First-principles data

1. tetragonal Hf3PbO8 (space group I-42m, no. 121): AK13 calculated E_gap 2.7 eV
2. HfZrTi2N2 (space group Pm): HSE06 hybrid DFT calculated E_gap 0.0 eV